Calculated properties

Formula, System, experiment, Functional, "Calculated smallest direct band-gap energy E_g,dir [eV]"
monoclinic ZnAs2, single point on the r2SCAN geometry, band gap 0.9 eV (298 K), r2SCAN0, 1.65